Calculated properties

r2SCAN run on ZnSe in F-43m, under (111)[11-2] shear, all other stress components relaxed finished: d(Zn–Se) of the most stretched bond at shear strain γ = 59.5% = 2.649 Å